{"formula": "LiPdZn₂", "sg": "Fm3̄m, cubic", "xc": "r2SCAN, from the optical spectrum", "intraband plasma frequency [eV]": 8.57}